Simulation summary

With HISS, we obtain for Hf4Ta4GaSi3 (P2) (remark: doubtful: it includes the strain energy of another functional's geometry) an E_mix (ref. HfTaGa and HfTaSi, both Ima2) of -3.814 meV per atom.